DFT results

Calculations on an O atom (bonded to 3 Ga; 2.44 Å from the defect) at an O vacancy (charge +2; the missing O was bonded to 3 Ga; nearest metals Ga at 1.4 Å, Ga at 2.0 Å, Ga at 2.3 Å, Ga at 2.7 Å and Ga at 3.3 Å) in amorphous Ga2O3 with r²SCAN (remark: not checked against measurements; a learned potential made the glass; without the cell's charged background, about 0.2 eV higher per unit of positive charge; with the core hole its sign may differ) yield an initial-state O 1s core-level binding energy shift relative to the O average in the defect-free film of 0.10 eV and an initial-state O 1s core-level binding energy shift relative to the same atom in the defect-free structure of 0.15 eV.

Calculations on an O atom (neighbours Zn at 1.95 Å (which has 4 O), Zn at 1.97 Å (4 O), In at 2.14 Å (5 O), In at 2.28 Å (4 O); 3.15 Å from the defect) at an O vacancy (charge 0; the missing O was bonded to 3 In and 1 Zn; nearest metals In at 2.0 Å, Zn at 2.4 Å, In at 2.5 Å, In at 2.5 Å and In at 3.0 Å) in a-In–Ga–Zn–O with cation ratio In:Ga:Zn = 1:3:6 with HSE06 ΔSCF on r2SCAN geometries (remark: not checked against measurements; a learned potential made the glass; it may ionize in a larger cell) yield an O 1s chemical shift in binding energy, referenced to the average of all O sites in the defect-free film of -0.60 eV.

With HSE06, we obtain for S on O's site in α-Al2O3 (space group R-3c) (charge +1, spin 1/2, about C2 symmetry, nucleus: Al with 5 O at 1.77 to 2.06 Å and 1 S at 2.13 Å, 2.13 Å from the atom with the most spin, mean of 2 alike) (remark: this charge is never the stable one) an e²qQ/h of ²⁷Al of -10.0 MHz, an electric field gradient asymmetry parameter of 0.55, a Voronoi spin population of the atom of -0.003 electrons, a s contribution to the site's PAW-sphere spin magnetisation of -0.002 electrons, a net p-electron spin within the atom's projector augmented-wave sphere of -0.003 electrons and a d-projected spin magnetization within the atom's PAW sphere of -0.001 electrons.

With HSE06, we obtain for Lu on Hf's site next to W on Hf's site in monoclinic HfO2 (space group P21/c) (charge -1, spin 1, about C1 symmetry, nucleus: O with 1 W at 1.99 Å, 1 Hf at 2.03 Å and 1 Lu at 2.27 Å, 1.99 Å from the atom with the most spin) a ¹⁷O A<sub>iso</sub> of 0.15 MHz, a uniaxial hyperfine constant b of the oxygen-17 nucleus (A∥ = a + 2b) of -2.67 MHz, a ¹⁷O quadrupole coupling constant of -2.76 MHz, an electric field gradient asymmetry parameter of 0.49, a Voronoi spin population of the atom of 0.064 electrons and a net p-electron spin within the atom's projector augmented-wave sphere of 0.017 electrons.

With LAK on r2SCAN geometries, we obtain for an O atom (bonded to 1 In, 2 Ga and 1 Zn; 3.41 Å from the defect) at interstitial H (charge +1; as a hydroxyl; nearest metals Zn at 2.5 Å, In at 2.7 Å, Zn at 2.7 Å, In at 2.8 Å and Ga at 3.1 Å) in a-In–Ga–Zn–O with cation ratio In:Ga:Zn = 2:3:1 (remark: such values missed their lab check; a learned potential made the glass; includes a lasting rearrangement of the glass) a ¹⁷O quadrupole coupling C_Q (eQV_zz/h) of -2.85 MHz.

Calculations on SiOC(CH<sub>3</sub>)(CHC(CH<sub>3</sub>)(O))_ad → acac_ad + Si_ad on rhodium (100) (acac: acetylacetonate) with rev-vdW-DF2 (remark: this method missed its lab check; the barrier may be too low, as DFT didn't follow the whole path) yield an activation energy from the adsorbed reactant of 0.50 eV.

With PBEsol on HSE06 geometries, we obtain for the Ti<sub>Hf</sub>–V<sub>O</sub> pair in hafnon (HfSiO<sub>4</sub>) (charge +1, spin 1/2, about Cs symmetry, nucleus: Ti with 7 O at 2.02 to 2.50 Å, part of the defect and with the most spin) a Voronoi spin population of the atom of 0.856 electrons.

With harmonic transition-state theory on optB88-vdW//rev-vdW-DF2, we obtain for surface decomposition of CH<sub>3</sub>CCHCCH<sub>2</sub>* to CH<sub>3</sub>CCHCCH* + H* on the Al termination of Ni<sub>2</sub>Al<sub>3</sub>(10-11) (remark: the same calculation in rev-vdW-DF2 missed its lab check on barriers) a log10 of the rate constant of the forward reaction in s⁻¹ at 200 °C of 2.7, a log10 of the rate constant of the forward reaction in s⁻¹ at 300 °C of 4.6, a log10 of the rate constant of the forward reaction in s⁻¹ at 400 °C of 6.0 and a common logarithm of the rate constant of the back reaction in s⁻¹ per site, at 300 °C and unit coverages of 2.3.

With PBE0-D3(BJ) on r2SCAN+rVV10 geometries, we obtain for the reaction Si-OH + H2S → Si-SH + H2O of one molecule with one Si-OH bond in amorphous Si<sub>36</sub>O<sub>75</sub>H<sub>6</sub> cell representing SiO<sub>2</sub> with one OH per six silicon atoms (at one 1.61 Å bond picked for a low transition state, with the attacked Si bonded to 4 O, and the leaving O to 1 H and 1 Si at an angle of 125° to the bond) (remark: the glass is a bond-switching model; the highest of 2 saddles) a calculated E<sub>LUMO</sub> − E<sub>HOMO</sub> at Γ for the TS cell of 5.81 eV.

Calculations on interstitial O in amorphous In-Zn oxide (In:Zn = 1:3) (at a site where it rests at charge 0 as a peroxide ion, with O bonded to Zn at 2.01 Å, Zn at 2.09 Å, In at 2.21 Å, and O bonded to Zn at 1.97 Å, In at 2.15 Å) with HSE06 (relaxed in HSE06) (remark: a learned potential made the glass; not checked against measurements, and a related check on crystals missed; one site in one model) yield an E<sub>CBM</sub> - E(0/-1) of 0.04 eV, an E<sub>CBM</sub> - E(-1/-2) of 0.90 eV, an E(0/-2) - E<sub>VBM</sub> of 1.71 eV, an acceptor ionization energy (0/-1) of 2.15 eV and an E(-1/-2) - E<sub>VBM</sub> of 1.28 eV.

Calculations on Si on Hf's site near the interface of amorphous HfO2 on amorphous In3GaZn2O8 (6.2 Å into the amorphous HfO2 from interface 1, at a site bonded to 6 O, Fermi level at the VBM of amorphous In3GaZn2O8, against Si and hcp Hf) with HISS (remark: one site in one model; a hybrid's energy for a metal is a doubtful reference; not checked against measurements) yield a ΔH<sub>f</sub> (q = 0) of 3.13 eV.

With r²SCAN, we obtain for Mg on Nb's site in Nb4N3 (space group I4/mmm) (the lowest of the inequivalent sites, rich limits set by the pure elements or spontaneous vacancies, ignoring other compounds) (remark: not checked against measurements) a solution energy of Mg under Nb-rich conditions, relative to bulk Mg of 0.09 eV and a solution energy of Mg under N-rich conditions, relative to bulk Mg of -1.54 eV.

With RPBE//r2SCAN+rVV10, we obtain for the reaction Hf(NMe3)2* + 4 F* → Hf vacancy + HfF4(NMe3)2(g) at a top Hf atom (originally bonded to 6 F; already out on the surface, 6.3 Å from its lattice site) on fluorinated monoclinic HfO2(-111), with 18.3 F per nm² (in a rebuilt form of the surface, 1.31 nm² cell) (remark: not checked against measurements; includes a rearrangement of the surface; the surface has many rebuilt forms, and lower ones may exist; the surface is metastable, as it has a lower form) a desorption energy of the etching product of 0.34 eV.

Calculations on the reaction SiFI* → SiI* + F* on Si/Ti-terminated Ti5Si3(0001) with RPBE//rev-vdW-DF2 (remark: the program warned about an electronic state; the barrier may be too low, as DFT didn't follow the whole path) yield an activation energy from the adsorbed reactant of 0.28 eV.

Calculations on the aqueous-phase scission of the Si-C linkage by HF<sub>2</sub>⁻ in the Si(OH)<sub>3</sub>-CH<sub>3</sub> cluster representing an organosilicate low-κ dielectric (6 further explicit waters, etchant at 1 mol/L, an alternative to the lowest path found, associative path) with ωB97M-V/SMD//B3LYP-D4 (remark: this method missed its lab check) yield a Gibbs free energy barrier at 25 °C (largest rise from the reactants or any preceding minimum) of 152.9 kJ mol⁻¹.

Calculations on the reaction O-InMe2* + H → O-InMe* + CH4 (ligand's removal by a hydrogen atom; following O-H* + InMe3 → O-InMe2* + CH4; the grafted In is bonded to one O and one OH of the surface) on α-cristobalite SiO2(101) with 4.9 single silanols per nm² (1.63 nm² cell) with rev-vdW-DF2//r2SCAN+rVV10 (remark: not checked against measurements; an electron probably moves, or a bond changes, on adsorption; the surface has already gained unpaired spins) yield an energy of adsorption of the unreacted species (exothermic taken as negative) of -0.44 eV.